Relaxed structures from a DFT study of Mo on Si's site near the interface of amorphous SiO2 on monolayer MoS2

They can include metastable forms and reference structures, such as a clean host or a free molecule. Learned potentials proposed many of the starting structures, and made any amorphous part.

A periodic cell (H16Mo33O172S64Si81, charge -1, net moment 1 μB), relaxed in HSE06+D3(BJ):
366
Lattice="12.6898 10.9897 0 -12.6898 10.9897 0 0 0 22.2049" pbc="T T T"
S -0.866 2.803 1.532
S 2.302 2.809 1.532
S -5.626 5.541 1.549
S -2.447 5.546 1.544
S 3.891 5.546 1.538
S 0.721 5.554 1.538
S -7.212 8.292 1.544
S -4.036 8.298 1.539
S -0.876 8.288 1.543
S 5.481 8.296 1.536
S 8.657 8.308 1.539
S -11.974 11.044 1.537
S -8.804 11.046 1.532
S -5.632 11.043 1.53
S -2.455 11.035 1.524
S 0.717 11.043 1.531
S 3.889 11.047 1.53
S 7.063 11.046 1.536
S 10.236 11.039 1.534
S -7.209 13.794 1.531
S -4.038 13.787 1.526
S -0.866 13.793 1.523
S 2.305 13.8 1.53
S 5.484 13.795 1.538
S 8.654 13.788 1.539
S -5.626 16.532 1.537
S -2.446 16.539 1.534
S 0.722 16.545 1.537
S 3.893 16.537 1.545
S -0.873 19.282 1.542
S 2.315 8.294 1.568
S 2.317 19.281 1.574
Mo 0.721 1.887 3.07
Mo -4.033 4.627 3.079
Mo -0.864 4.637 3.072
Mo 2.306 4.635 3.078
Mo -5.617 7.379 3.074
Mo -2.457 7.378 3.08
Mo 0.714 7.38 3.081
Mo 3.899 7.372 3.078
Mo 7.076 7.379 3.065
Mo -10.386 10.139 3.079
Mo -7.217 10.134 3.072
Mo -4.045 10.124 3.066
Mo -0.87 10.125 3.069
Mo 2.305 10.139 3.075
Mo 5.474 10.134 3.071
Mo 8.646 10.126 3.075
Mo -8.799 12.881 3.063
Mo -5.624 12.875 3.067
Mo -2.453 12.87 3.061
Mo 0.721 12.876 3.063
Mo 3.891 12.88 3.064
Mo 7.066 12.875 3.077
Mo 10.239 12.872 3.073
Mo -7.212 15.62 3.073
Mo -4.033 15.616 3.066
Mo -0.866 15.625 3.066
Mo 2.305 15.624 3.079
Mo 5.476 15.619 3.083
Mo -2.457 18.369 3.075
Mo 0.713 18.368 3.082
Mo 3.898 18.361 3.087
Mo -0.869 21.116 3.075
S -0.86 2.81 4.591
S 2.308 2.8 4.609
S -5.619 5.546 4.614
S -2.452 5.545 4.613
S 0.717 5.548 4.618
S 3.896 5.543 4.616
S -7.202 8.295 4.601
S -4.041 8.299 4.614
S -0.871 8.299 4.615
S 2.308 8.301 4.612
S 5.491 8.289 4.591
S 8.648 8.293 4.613
S -5.627 11.047 4.606
S -2.466 11.035 4.587
S 7.06 11.044 4.613
S 10.228 11.036 4.599
S -11.974 11.05 4.615
S -8.802 11.064 4.602
S 0.714 11.05 4.609
S 3.887 11.062 4.601
S -7.21 13.788 4.607
S -4.032 13.785 4.605
S -0.864 13.794 4.581
S 2.304 13.787 4.606
S 5.476 13.785 4.614
S 8.657 13.784 4.617
S -5.617 16.535 4.604
S -2.456 16.531 4.603
S 0.712 16.534 4.617
S 3.891 16.53 4.623
S -0.873 19.286 4.615
S 2.304 19.291 4.617
H -7.819 9.022 6.732
H 4.885 8.974 6.705
O -1.544 1.373 7.097
O -1.578 12.28 7.077
H -0.723 17.683 7.232
H -0.735 6.705 7.315
O 4.678 9.732 7.258
O -8.057 9.756 7.304
H -1.895 11.466 7.475
H 10.786 11.549 7.456
O -1.619 14.881 7.566
O -1.692 3.953 7.708
O -1.565 17.571 7.677
H -2.405 19.318 7.695
O -1.548 6.635 7.819
H -2.462 8.343 7.783
O 9.751 9.133 7.773
O -2.993 9.151 7.823
O 0.691 13.546 7.777
O 0.642 2.702 7.942
O 7.238 9.789 8.02
O -5.503 9.854 8.049
Si -0.942 13.469 7.957
Si -0.989 2.54 8.056
Si 5.705 10.079 8.449
Si -7.04 10.124 8.496
Si -1.751 16.186 8.529
Si -1.789 5.26 8.666
Si 8.462 9.008 8.744
O 3.174 12.962 8.74
Si -4.268 9.134 8.818
O 5.449 11.622 8.844
O -7.363 11.644 8.926
O -9.593 13.074 8.906
O 8.102 7.469 9.042
Si 1.618 13.194 9.072
O -3.236 16.229 9.136
Si 1.538 2.259 9.232
O -3.28 5.371 9.255
O -4.617 7.624 9.283
O 5.5 14.157 9.368
O -5.957 5.388 9.49
Si 4.612 12.824 9.495
O -1.217 13.192 9.546
O -5.906 16.28 9.486
O -1.304 2.165 9.616
Si -8.161 12.835 9.648
O -7.234 14.136 9.555
O -0.557 16.054 9.596
O 0.899 0.83 9.732
O 5.444 9.144 9.736
O 0.96 11.827 9.709
O -0.645 5.081 9.787
O -7.237 9.178 9.782
Si -4.503 17.026 9.765
Si -4.578 6.132 9.861
O -3.982 10.001 10.144
O 1.455 14.397 10.147
O 4.227 5.33 10.238
O 8.722 9.715 10.171
Si 5.592 15.513 10.237
O 4.166 16.235 10.164
Si -7.061 15.538 10.325
O 1.737 17.006 10.32
Si -0.571 0.964 10.428
O 1.298 3.36 10.414
O 1.722 5.936 10.408
O 11.154 10.66 10.376
Si -0.495 12.035 10.424
O -1.491 10.761 10.458
Si 0.709 15.779 10.543
Si 0.628 4.799 10.732
O 3.492 7.757 10.774
O 3.632 18.676 10.831
Si 3.171 6.222 11.045
Si 4.478 8.981 11.001
Si 3.177 17.169 11.015
Si -8.16 8.965 11.068
Si 9.679 10.62 11.067
Si -2.987 10.797 11.104
O 9.093 12.145 11.115
O 4.383 12.674 11.093
O 3.523 10.269 11.178
O -3.462 12.347 11.24
O -8.42 12.624 11.233
O -9.191 10.187 11.276
O -4.381 17.057 11.363
O -4.51 6.015 11.475
O 5.852 15.333 11.83
O -0.178 12.463 11.949
O -6.767 15.431 11.915
O -1.915 16.846 11.899
O -0.292 1.31 11.977
O -2.064 5.939 12.016
O -3.469 3.603 12.147
Si 3.771 11.574 12.1
O 0.379 15.784 12.12
Si -9.013 11.49 12.216
O 0.244 4.975 12.31
O -7.173 8.84 12.347
O 5.421 8.789 12.305
Si 8.625 13.096 12.343
Si -3.458 5.213 12.394
O 7.007 13.152 12.384
O -3.456 14.747 12.422
Si -3.368 16.399 12.449
O 0.811 10.069 12.501
O -5.605 13.236 12.493
Si -3.979 13.234 12.505
O 3.169 5.934 12.646
O -3.017 10.128 12.583
O 9.737 10.059 12.589
O 3.152 16.819 12.604
O 0.657 20.862 12.578
O -0.101 7.603 12.716
O 2.39 12.149 12.689
O -10.439 11.968 12.787
Si -0.737 6.13 12.91
Si -11.973 11.466 12.923
Si 0.869 11.656 12.875
Si -0.653 16.763 12.915
Si 6.082 14.302 13.042
O -0.116 18.317 13.031
Si -6.486 14.425 13.138
O 4.79 11.117 13.266
Si 0.755 8.758 13.44
O 7.291 10.338 13.442
O -7.975 11.086 13.39
Si 5.771 9.846 13.487
Si -6.926 9.862 13.582
O -5.424 10.42 13.611
Si 0.727 19.568 13.567
O 2.257 8.189 13.682
O 9.07 12.307 13.695
O 4.718 13.77 13.743
O 2.283 19.088 13.664
Si -3.857 10.737 13.845
Si 8.828 10.692 13.792
O -3.578 12.342 13.821
O -7.848 13.893 13.836
O -3.598 17.025 13.888
O -3.684 5.468 13.959
Si 2.843 6.715 14.023
Si 2.833 17.597 13.987
O 6.911 14.957 14.278
O -1.118 16.171 14.312
O 0.188 0.723 14.42
O 0.416 11.846 14.402
O -5.639 15.096 14.354
O -1.192 6.038 14.464
O 4.213 17.716 14.84
O 1.697 5.959 14.906
O 4.207 6.838 14.889
O -7.186 9.058 14.946
O 5.495 9.151 14.902
O 0.129 9.254 14.86
O 1.683 16.866 14.876
O 0.245 20.143 15.013
Si -2.69 6.031 15.093
O -3.363 10.058 15.206
O 9.216 10.145 15.233
Si 4.194 13.797 15.285
O 2.979 3.837 15.387
Si -8.367 13.972 15.367
O 2.951 14.779 15.374
Mo -2.363 17.299 15.423
O -3.351 7.448 15.492
Si -12.213 10.641 15.6
Si 0.327 10.711 15.55
Si -7.868 7.87 15.797
Si 4.852 7.994 15.816
O 3.723 12.344 15.8
O -8.666 12.504 15.945
Si 6.916 14.663 15.872
O -10.661 10.801 15.999
Si -5.689 14.864 15.963
Si 1.847 15.742 16.027
O -3.797 18.58 15.986
Si 1.928 4.843 16.057
O 7.836 13.372 16.224
Si -3.48 8.856 16.268
O 5.377 14.344 16.253
O -7.265 14.688 16.314
O -1.105 17.975 16.289
O -2.618 5.043 16.364
O 1.706 10.731 16.373
O -4.908 13.489 16.367
Si 9.002 9.095 16.452
O -0.875 11.1 16.509
O 0.588 14.816 16.497
O 0.664 3.946 16.563
O -9.042 8.526 16.694
O 3.68 8.653 16.716
O -5.182 4.897 16.761
O -6.749 7.292 16.831
O -5.035 16.035 16.849
O 5.984 7.468 16.852
O 12.28 11.033 16.853
Si -9.773 11.808 16.88
Si 2.767 11.785 16.975
O -4.871 9.047 17.095
O 9.998 12.242 17.236
O -2.225 8.857 17.265
O 7.623 9.514 17.284
Si -3.454 16.182 17.343
O 2.522 5.559 17.389
O 10.279 9.267 17.412
O 2.399 16.442 17.387
Si -3.732 4.863 17.523
O 2.015 1.93 17.612
O -3 12.096 17.585
Si 8.639 13.017 17.597
O 2.007 12.986 17.73
Si -3.994 13.354 17.711
Si 0.836 2.999 17.895
Si -6.051 8.282 17.927
Si -1.46 11.739 17.862
Si 11.397 11.847 17.919
Si 0.703 13.946 17.88
O -3.087 14.675 17.875
Si 6.617 8.436 18.006
O -9.025 10.914 17.988
O 3.644 10.967 18.046
Si -8.879 9.31 18.102
Si 3.797 9.363 18.169
O -0.58 13.043 18.236
O -0.505 2.22 18.313
O -3.64 3.446 18.286
H 7.518 11.283 18.344
O -3.468 6.039 18.569
O -7.309 9.118 18.551
O 7.723 12.182 18.625
O -0.109 8.364 18.737
Si -1.594 9.009 18.736
O 5.314 9.12 18.717
O -3.288 17.096 18.669
O -0.144 19.65 18.756
Si -1.652 20.242 18.827
Si 2.264 5.292 18.979
O -1.431 10.604 19.03
O -4.943 13.208 19.024
Si 2.007 16.281 18.962
O 1.325 3.967 19.097
O -10.066 8.776 19.053
O 2.597 8.794 19.077
H -5.563 12.481 19.052
O 1.011 14.993 19.076
O -5.309 7.67 19.223
O 7.474 7.74 19.17
O 11.182 10.85 19.189
H 4.387 4.678 19.267
O 1.268 17.585 19.522
Si 1.23 8.108 19.618
H 3.923 15.359 19.637
Si 1.18 19.196 19.568
O 3.682 5.122 19.738
O 1.489 6.515 19.669
Si -3.834 7.153 19.675
O -2.653 8.271 19.729
Si -3.753 18.236 19.694
O -2.626 19.406 19.827
O 3.343 16.086 19.858
O 0.868 8.715 21.065
O 0.931 19.747 21.063
O -3.92 6.544 21.16
O -3.923 17.654 21.191
H -4.622 17.017 21.337
H -4.71 6.069 21.422
H 1.624 19.605 21.714
H 1.538 8.659 21.753
